Computed values

With r2SCAN+rVV10, we obtain for Co2PtNi (Pmmm) (remark: doubtful: it includes the strain energy of another functional's geometry) an E_f of -0.07 eV per atom.
Calculations on Hf2ZrGeO8 (C2/m) with DFT-PBEsol yield an E_f of -2.96 eV per atom.
Calculations on In2O (Pn-3m) with DFT-PBE yield an E_f of -0.31 eV per atom.
With DFT-r2SCAN, we obtain for ordered W0.5Mo0.5Se3 (P21) (remark: doubtful: it includes the strain energy of another functional's geometry) an E_f of -0.08 eV per atom.